zinc-blende GaAs (#216), migration of the Ar interstitial, path: the lowest for long-range travel, charge 0 | r2SCAN meta-GGA (remark: this method missed its lab check) | activation energy for migration under hydrostatic strain, volume change -1.5%: 1.038 eV | activation energy for migration under hydrostatic strain, volume change +1.5%: 0.973 eV | migration energy at -2% biaxial strain in the (001) plane for the most favorable orientation: 1.033 eV | migration energy at +2% biaxial strain in the (001) plane for the most favorable orientation: 0.916 eV | lowest migration barrier over all orientations with uniaxial stress along [110] giving -1% strain: 0.968 eV | lowest migration barrier over all orientations with uniaxial stress along [110] giving +1% strain: 0.946 eV
bromellite (BeO), Be-vacancy-assisted migration of Be-site Mg, path: the lowest for long-range travel within one plane, charge -2 | r2SCAN meta-GGA (remark: a rival form or path lies close; not checked against measurements) | activation energy for migration under hydrostatic strain, volume change -1.5%: 1.721 eV | activation energy for migration under hydrostatic strain, volume change +1.5%: 1.713 eV | migration barrier Em (ε_biaxial = -2%, (001) plane): 1.658 eV | migration barrier Em (ε_biaxial = +2%, (001) plane): 1.784 eV | lowest migration barrier over all orientations with uniaxial stress along [100] giving -1% strain: 1.649 eV | lowest migration barrier over all orientations with uniaxial stress along [100] giving +1% strain: 1.705 eV